Calculated properties

When ScMo2O6N in Pa-3 is calculated with r2SCAN meta-GGA, the shear modulus is 27 GPa and the elastic modulus (E) is 70 GPa.
We ran r2SCAN meta-GGA on CaMgSn in F4̄3m, no. 216 and found that its shear modulus is 26 GPa and its elastic modulus (E) is 64 GPa.
We ran r2SCAN meta-GGA on ZnPt₃O₇ in R3̄, no. 148 and found that its shear modulus is 50 GPa and its elastic modulus (E) is 130 GPa.
When NiAlSi in P4/nmm, no. 129 is calculated with r2SCAN meta-GGA, the shear modulus is 60 GPa and the elastic modulus (E) is 159 GPa.
When SrThP₂ in I4₁/amd, no. 141 is calculated with r²SCAN+rVV10, the shear modulus is 47 GPa and the elastic modulus (E) is 117 GPa.
We ran r2SCAN meta-GGA on Co₄Mn₁₉S₁₄ in P4̄m2, no. 115 and found that its shear modulus is 27 GPa and its elastic modulus (E) is 71 GPa.
When Sc2Hf2C2NCl2 in P-3m1 is calculated with r2SCAN meta-GGA, the shear modulus is 38 GPa and the elastic modulus (E) is 94 GPa.
We ran r2SCAN meta-GGA on Ag₃Pb₂Sn₃P₆ in I4̄3m, no. 217 and found that its shear modulus is 28 GPa and its elastic modulus (E) is 71 GPa.
When Y2Cu2O5 in Pnma is calculated with r²SCAN+U, the shear modulus is 53 GPa and the elastic modulus (E) is 137 GPa.
When SrLaO2 in I41/amd is calculated with r2SCAN meta-GGA, the shear modulus is 62 GPa and the elastic modulus (E) is 157 GPa.
We ran r2SCAN meta-GGA on Li₆BeO₄ in Pmmn, no. 59 and found that its shear modulus is 70 GPa and its elastic modulus (E) is 167 GPa.
When NaYB₈ in Cmmm, no. 65 is calculated with r2SCAN meta-GGA, the shear modulus is 114 GPa and the elastic modulus (E) is 275 GPa.